Formula & Symmetry & Case & Functional & Remark & ΔE$_f$ [eV atom⁻¹] \\
\hline
MgMnCl$_4$ & - & 2D slab & PW91 & doubtful: it includes the strain energy of another functional's geometry & -1.5 \\
Ti$_5$TaC$_4$ & P3m1 & - & PET-OMat-S (machine-learned potential) & - & -0.7 \\